First-principles data

r²SCAN+rVV10 gives lead substituting for magnesium (Pb_Mg) in tetragonal MgMnP (P4/nmm) (1 in 8) a D(E) averaged from about 0.4 eV below to about 0.4 eV above EF of 0.453 states/eV per atom, a DOS spin polarization near EF of -18.01 %, a total magnetization of the cell of 28.77 μ_B and a max. atomic spin moment ms of 3.630 μ_B.
AM05 gives tetragonal Pt9Cu2In (P4/mmm) a D(E) averaged from about 0.4 eV below to about 0.4 eV above EF of 0.853 states/eV per atom.
HSE03 gives a neutral silver-on-lanthanum antisite defect (Ag_La) (next to 4 Ag, 1 Al and 9 La) in tetragonal La4AgAl (P4/mmm) (24-atom cell) a D(E) averaged from about 0.4 eV below to about 0.4 eV above EF of 0.885 states/eV per atom.
r²SCAN+SOC predicts that a neutral vacancy on the zirconium sublattice (V_Zr) (17-fold site) in hexagonal Zr5Sn3S (P63/mcm) (36-atom cell) has a D(E) averaged from about 0.4 eV below to about 0.4 eV above EF of 0.469 states/eV per atom.